Simulation summary

Crystal & Case & Theory & Remark & Result \\
\hline
reaction H2* + F* → HF* + H* on Mo/N-terminated β-Mo2N(001) & - & rev-vdW-DF2 & not checked against measurements & reaction energy (each species adsorbed separately) 1.05 eV \\
dried amorphous SiO2, with strained, exposed Si and 1.4 free OH per nm² & reaction Mo(CO)6 → Mo(CO)5* + CO, 1.45 nm² cell & rev-vdW-DF2//r²SCAN+rVV10 & not checked against measurements; one patch of a glass that a learned potential made; the slab has a lower form & reaction energy (from the separated reactants to the adsorbed products) 0.37 eV; reaction energy (from the separated reactants to the separated products) 0.67 eV; desorption energy of the gaseous product 0.31 eV \\
*SiBr$_{3}$Cl → *SiBr$_{3}$ + *Cl on NbSi$_{2}$(10$\bar{1}$2) (Si-terminated) & - & RPBE//rev-vdW-DF2 & not checked against measurements & reaction energy (each species adsorbed separately) -0.83 eV \\
*TiCl$_{4}$ + *SiI$_{3}$ → *TiCl$_{3}$ + *SiClI$_{3}$ on Si-terminated C54-type TiSi$_{2}$(111) & - & r²SCAN+rVV10//rev-vdW-DF2 & this method puts whole depositions too far uphill & reaction energy (each species adsorbed separately) 0.82 eV \\
elementary step MoF$_{6}$* → MoF$_{5}$* + F* on Si-terminated MoSi$_{2}$(112) (tetragonal phase) at an initial F* coverage of 9.7 nm⁻² & A = 1.24 nm² & optB88-vdW//rev-vdW-DF2 & this method puts whole depositions too far uphill; the surface itself rearranges; the layer rearranges into a higher form than its reference, and a lower one may exist; an adsorbed state may be short-lived; it may split as it lands; may include a further rebuilding of the surface & reaction energy (each species adsorbed separately) 0.07 eV \\
a-Al$_{2}$O$_{3}$ (7.2 OH/nm²) & reaction O-H* + MoCl5 → O-MoCl4* + HCl at a full inhibitor layer of pyrrole (bound by pyrrole + OH* → C4H4N* + H2O; 2.7 per nm²), less one molecule per cell,, supercell area of 1.11 nm² & HSE06-D3(BJ)//r²SCAN+rVV10 & not checked against measurements; its electronic state is in doubt; one patch of a glass that a learned potential made; the separated products may be too high; the slab has a lower form & reaction energy (from the separated reactants to the separated products) -1.12 eV \\
conversion of surface-bound cyclo[CCHCHCHCHCH] to cyclo[CCCHCHCHCH] by O adatoms, with OH* as co-product, on Ir(211) & - & optB88-vdW//rev-vdW-DF2 & not checked against measurements & reaction energy (each species adsorbed separately) 0.26 eV \\
Rh(111) with a terrace Br density of 1.0 per nm² & etch step *Rh + *Br → RhBr(g) (the Rh is an adatom, and takes Br from the terrace), cell area 0.99 nm² & rev-vdW-DF2//r²SCAN+rVV10 & not checked against measurements; its electronic state is in doubt; r2SCAN+rVV10's magnetism here may be an artefact & reaction energy (to the adsorbed products, before desorption) -0.03 eV \\
Co native oxide surface model: wurtzite CoO(0001), 5.7 OH/nm², all bridging & reaction [C5H7O2]* + MoCl5 → Cl* + [C5H7O2]MoCl4* at a full inhibitor layer of acetylacetone (enol) (bound by Hacac + OH* → C5H7O2* + H2O; 2.8 per nm²), less one molecule per cell,, supercell area of 1.40 nm² & r²SCAN+rVV10 & not checked against measurements; in the adsorbed product the ligand only bridges to the surface; its electronic state is in doubt; other bonds change too & reaction energy (from the separated reactants to the adsorbed products) -3.54 eV \\
clean Cu(100) & reaction H2 → H* + H*, supercell area of 1.01 nm² & RPBE//r²SCAN+rVV10 & not checked against measurements & reaction energy (from the separated reactants to the adsorbed products) -0.10 eV \\
fluorinated β-Ga2O3(010), with 11.6 F per nm² & ligand transfer F* + Sn(acac)2 → acac* + SnF(acac), which hands acac to a top Ga atom (originally bonded to 3 F and 2 O), 1.37 nm² cell & rev-vdW-DF2//r²SCAN+rVV10 & not checked against measurements; the surface is metastable, as it has a lower form & reaction energy (from the separated reactants to the separated products) -0.93 eV; reaction energy (from the separated reactants to the separated products, in the surface's lowest form found) -1.13 eV \\
CHCCHCCH(ads) → CHCCH(ads) + CHC(ads) on RuAl(100) with Al termination & - & r²SCAN+rVV10//rev-vdW-DF2 & not checked against measurements & reaction energy (each species adsorbed separately) 1.30 eV \\
amorphous hydrogenated silicon carbonitride (a-SiCN:H) containing 39 at.% hydrogen (Si$_{36}$N$_{22}$C$_{28}$H$_{54}$ model) & reaction Si-H + HCl → Si-Cl + H2 of one molecule with one Si-H bond, average of 3 typical bonds & rev-vdW-DF2 on r²SCAN+rVV10 geometries & the same calculation in r2SCAN+rVV10 missed its lab check on reaction energies; the glass is a bond-switching model & reaction energy (from the free gas and the empty glass, with the by-product removed to the gas, negative if favourable) -0.95 eV \\
surface reaction SiHN(CH$_{3}$)$_{2}$_ads → SiN(CH$_{3}$)$_{2}$_ads + H_ads on single-crystal W(110) & - & RPBE//rev-vdW-DF2 & not checked against measurements & reaction energy (each species adsorbed separately) -0.93 eV \\
copper–ligand bond scission Cu(CH$_{3}$NC(CH$_{3}$)NCH$_{2}$)* → Cu* + CH$_{3}$NC(CH$_{3}$)NCH$_{2}$* on Al-terminated θ-CuAl$_{2}$(001) & - & RPBE//rev-vdW-DF2 & this method puts whole depositions too far uphill; the surface itself rearranges & reaction energy (each species adsorbed separately) -0.03 eV \\
surface reaction Co(CH$_{2}$CHCH$_{2}$)_ads → Co(CH$_{2}$CHCH)_ads + H_ads on single-crystal Co(0001) & - & RPBE//rev-vdW-DF2 & this method puts whole depositions too far uphill & reaction energy (each species adsorbed separately) 0.14 eV \\
the reaction Al(acac)* → Al* + acac* on Al/Sc-terminated Al3Sc(111) & acac: acetylacetonate & rev-vdW-DF2 & this method puts whole depositions too far uphill & reaction energy (each species adsorbed separately) -0.10 eV \\
reaction Al(CH3CH(CH2)CH3)3I* → Al(CH3CH(CH2)CH3)2I* + CH3CH(CH2)CH3* on Al-terminated γ-TiAl(110) & - & optB88-vdW//rev-vdW-DF2 & this method puts whole depositions too far uphill & reaction energy (each species adsorbed separately) -0.16 eV \\
Si(100)-(2×1), with one Cl on each dimer atom & reaction B2H6 → B2H5* + H* (opening one of the surface's Si-Si bonds), 1.18 nm² cell & ωB97M-V//r²SCAN+rVV10 & not checked against measurements & reaction energy (from the separated reactants to the adsorbed products) 0.76 eV \\
ring cleavage of surface-bound cyclo[CCHCHCHCH] to give the open-chain species CHCHCHCHC* on Ru(0001) & - & RPBE//rev-vdW-DF2 & not checked against measurements & reaction energy (each species adsorbed separately) -0.83 eV \\
dissociation of adsorbed SiF into adsorbed F and adsorbed Si on the Si-terminated Mo$_{3}$Si(110) surface & - & optB88-vdW//rev-vdW-DF2 & not checked against measurements & reaction energy (each species adsorbed separately) -0.04 eV \\
otherwise H-passivated 4H-SiC(0001) surface with bilayer-high steps & reaction SiH3* → SiH2* + H* (decomposition of an adsorbed fragment; the group's H moves to a surface C atom that is two bonds from its site) at two neighbouring atoms of a step's edge (C-SiH3 and bare C), surface supercell of 2.62 nm² & ωB97M-V//r²SCAN+rVV10 & not checked against measurements & reaction energy -0.74 eV \\
the reaction PtF3* → PtF2* + F* on Si-terminated PtSi(011) (axes b < a < c) & - & r²SCAN+rVV10//rev-vdW-DF2 & this method puts whole depositions too far uphill & reaction energy (each species adsorbed separately) -1.17 eV \\
dissociation of adsorbed CpH into adsorbed Cp and H on N/Ti-terminated TiN(100) & - & optB88-vdW//rev-vdW-DF2 & not checked against measurements & reaction energy (each species adsorbed separately) -0.34 eV \\
the reaction Al(N(CH3)2)2* + CoCl2* → Al(N(CH3)2)2Cl* + CoCl* on Al/Co-terminated CoAl(110) & - & rev-vdW-DF2 & this method puts whole depositions too far uphill; the program warned about an electronic state & reaction energy (each species adsorbed separately) -0.56 eV \\
CHCHCH(ads) → C$_{2}$H$_{2}$(ads) + CH(ads) on CoSi$_{2}$(111) with Si termination & - & optB88-vdW//rev-vdW-DF2 & not checked against measurements & reaction energy (each species adsorbed separately) 0.77 eV \\
amorphous hydrogenated silicon carbonitride (a-SiCN:H) containing 21 at.% hydrogen (Si$_{46}$N$_{32}$C$_{26}$H$_{28}$ model) & reaction Si-H + HF → Si-F + H2 of one molecule with one Si-H bond, cleavage of one 1.48 Å bond chosen for a low-lying product, between an attacked Si bonded to 1 H and 3 N and a leaving H bonded to 1 Si & rev-vdW-DF2 on r²SCAN+rVV10 geometries & the same calculation in r2SCAN+rVV10 missed its lab check on reaction energies; the glass is a bond-switching model; this glass's gap and easiest reactions may be those of defects & reaction energy (from the free gas and the empty glass, with the by-product removed to the gas, negative if favourable) -1.44 eV \\
SiHF(a) → SiF(a) + H(a) on Ti$_{5}$Si$_{3}$(0001)-Si/Ti & - & optB88-vdW//rev-vdW-DF2 & not checked against measurements; the program warned about an electronic state & reaction energy (each species adsorbed separately) -0.56 eV \\
Cu$_{2}$O(100) with bridging OH at an areal density of 5.6/nm², standing in for copper's native oxide & reaction O-H* + MoCl5 → O-MoCl4* + HCl at a full inhibitor layer of bis(dimethylamino)dimethylsilane (bound by SiMe2(NMe2)2 + H* → SiC4H12N* + C2H7N; 1.4 per nm²), supercell area of 1.43 nm² & HSE06-D3(BJ)//r²SCAN+rVV10 & not checked against measurements; its electronic state is in doubt & reaction energy (from the separated reactants to the adsorbed products) -2.05 eV; reaction energy (from the separated reactants to the separated products) -1.54 eV \\
CH$_{2}$C(CH$_{2}$)CCH(a) → CH$_{2}$C(CH)CCH(a) + H(a) on the (110) face of CsCl-prototype RuSi terminated by both Ru and Si & - & optB88-vdW//rev-vdW-DF2 & not checked against measurements & reaction energy (each species adsorbed separately) 0.39 eV \\
surface reaction CH$_{3}$CO_ads → CH$_{3}$C_ads + O_ads on single-crystal Mo(321) & - & rev-vdW-DF2 & not checked against measurements & reaction energy (each species adsorbed separately) -1.53 eV \\
a-HfO$_{2}$ (6.7 OH/nm²) & reaction O-H* + SiMe2(NMe2)2 → O-SiMe2(NMe2)* + HNMe2 (SiMe2(NMe2)2 = bis(dimethylamino)dimethylsilane), supercell area of 1.19 nm² & rev-vdW-DF2//r²SCAN+rVV10 & not checked against measurements; one patch of a glass that a learned potential made & reaction energy (from the separated reactants to the adsorbed products) -1.19 eV \\